bare platinum(111) versus amorphous SiO$_{2}$, OH coverage 4.1 nm⁻², initial uptake of MoCl5 after the inhibitor acetylacetone (enol) (100 Pa; a layer with a one-molecule gap in each cell wherever it stays), precursor pressure at the surface 10 Pa / transition-state theory on rev-vdW-DF2//r²SCAN+rVV10 (no better than guessing on published processes) (remark: this method missed its lab check on sticking probabilities; first steps on ideal surfaces, not a film's selectivity; one patch of a glass that a learned potential made; the limits are for a further step that takes 1 s or no time; the slab has a lower form; this approach missed its lab check on selectivity; uptake on Pt(111) may be too high; uptake on SiO2 may be too low) / lower bound on the base-10 logarithm of the uptake rate on Pt(111) relative to SiO$_{2}$ at 400 °C 1.1 / lower bound on the base-10 logarithm of the uptake rate on Pt(111) relative to SiO$_{2}$ at 550 °C -1.5 / upper estimate of log10 of the uptake rate on Pt(111) relative to SiO$_{2}$ at 400 °C 2.5 / upper estimate of log10 of the uptake rate on Pt(111) relative to SiO$_{2}$ at 550 °C 2.8